NbW₃S₈ (Pmm2, orthorhombic), under biaxial strain of +2.4% in the (010) plane | r2SCAN+D3(BJ) | longest distance from S to its first shell of neighbours 2.478 Å | strain normal to the (010) plane -0.708 %